Calculated properties

crystal	system	theory	remark	result
pristine NiAl(110)	ordered monolayer of the thiol C6H5F9S (R-SH → RS* + ½ H2, R = 1H,1H,2H,2H-perfluorohexyl), areal density 2.47 nm⁻², 2-molecule supercell	r2SCAN+rVV10 on rev-vdW-DF2 geometries	this kind of calculation missed its lab check; such changes were mostly too negative	WF shift vs. uncoated substrate -0.17 eV
bare tetragonal SrTiO3(001), SrO-ended	ordered monolayer of the phosphonic acid C6H7O3P (R-PO(OH)2 → RPO3H* + H*, R = phenyl, H* on a surface anion), areal density 4.95 nm⁻², 3-molecule supercell	r2SCAN+rVV10 on rev-vdW-DF2 geometries	this kind of calculation missed its lab check; such changes were mostly too negative	work function shift relative to the uncoated surface, from the vacuum potential step in the absence of band bending 1.72 eV
pristine RuAl(110)	ordered monolayer of the phosphonic acid C6H6F9O3P (R-PO(OH)2 → RPO3H* + ½ H2, R = 1H,1H,2H,2H-perfluorohexyl), areal density 2.66 nm⁻², 1-molecule supercell	rev-vdW-DF2	this kind of calculation missed its lab check; r2SCAN+rVV10's magnetism here may be an artefact; such changes were mostly too negative	WF shift vs. uncoated substrate -0.04 eV
pristine AlN(101̄0)	ordered monolayer of the carboxylic acid C12H24O3 (R-COOH → RCOO* + H*, R = 11-hydroxyundecyl, H* on a surface anion), areal density 4.32 nm⁻², 2-molecule supercell	BEEF-vdW on rev-vdW-DF2 geometries	this kind of calculation missed its lab check; such changes were mostly too negative	work function shift relative to the uncoated surface, from the vacuum potential step in the absence of band bending -0.34 eV